* HCOO adlayer on the Rh(111) surface, 1.01 nm² cell: optB88-vdW//rev-vdW-DF2 adlayer formation energy per adsorbate at 8.9 nm⁻², from H2O(g), CH4(g) and H2(g) 1.33 eV, adlayer formation energy per adsorbate at 9.9 nm⁻², from H2O(g), CH4(g) and H2(g) 1.64 eV